DFT results

Within DFT-r2SCAN, a free-standing [2-1-10] NW (diameter 0.61 nm) of hexagonal Ti [P6₃/mmc] (5 atoms per repeat) is found to have a fraction of bulk bonds broken in the ideal cut (bond cutoff 3.45 Å) of 43 % and a proportion of under-coordinated atoms in the unrelaxed, as-cut geometry of 100 %.